Computed values

formula & space group & case & experiment & functional & remark & result \\
\hline
SnS2 & Fd-3m, No. 227 & - & SnS2 (berndtite, P-3m1): density 4.5 g/cm³ (synthetic) & PBE+D3(BJ) & - & ρ_calc 4.380 g/cm^3; mean nearest-neighbour distance 2.580 Å; unit cell dimension a 10.35 Å; smallest separation between any tin atom and another atom 2.580 Å \\
In4Te2SeS & P3m1, No. 156 & - & - & PBE+D3 & doubtful: it includes the strain energy of another functional's geometry & formation energy from the elements -0.43 eV/atom \\
MgCdZnO3 & P3m1 & - & - & MACE-MPA-0+D3(BJ) (machine-learned potential) & - & bulk modulus K 111 GPa \\
AlGa5P3Sb3 & P3m1, No. 156 & - & - & PBE & - & calculated band-gap energy 0.00 eV \\
SnVHf2Se8 & P-3m1, No. 164 & under +3% shear between [11-20] and [1-100] & - & PBE+D3(BJ) & - & near-Fermi-level density of states (DOS, window half-width ≈ 0.4 eV) 0.310 states/eV per atom; spin polarisation of the electronic states near the Fermi level 56.97 %; maximum spin magnetic moment on a single atom 1.354 μB; ΔE vs. the undeformed cell 2.461 meV atom⁻¹; stress in shear 1.181 GPa \\
beta-SiC & - & (001) plane strained biaxially by +0.5% & - & EDIP (force field) & - & ΔE vs. the undeformed cell 0.699 meV atom⁻¹; average of the two in-plane principal stresses (tension taken as positive) 2.141 GPa \\
GaLiSSe & P3m1, No. 156 & at the lattice parameters of InGaSSe & - & r2SCAN+rVV10 & - & near-Fermi-level density of states (DOS, window half-width ≈ 0.2 eV) 0.252 states/eV per atom \\
Hf3Ge2 & P4/mbm, No. 127 & (110) plane strained biaxially by -3% & - & r2SCAN & - & near-Fermi-level density of states (DOS, window half-width ≈ 0.2 eV) 0.601 states/eV per atom; ΔE vs. the undeformed cell 29.45 meV atom⁻¹; average of the two in-plane principal stresses (tension taken as positive) -8.612 GPa \\
VMnO4 & P2_1/c, No. 14 & - & - & LDA & - & net magnetization 0.55 μB per atom \\
W2MoSi6 & C222 & +2.4% biaxial strain in the (100) plane & - & r2SCAN & doubtful: the gap is so narrow that the bands may be crossed or inverted & calculated minimum direct band gap 0.671 eV \\
Si3Ge2Sn & Imm2 & -0.5% biaxial strain in the (001) plane & - & PBE & - & calculated minimum direct band gap 0.205 eV \\
K2SeBr3I3 & R3m, No. 160 & - & - & PBEsol & - & ρ_calc 4.059 g/cm^3; mean nearest-neighbour distance 2.890 Å; unit cell dimension a 7.707 Å; lattice parameter c 18.55 Å; average distance from the Se site to its 6 nearest neighbors 2.680 Å \\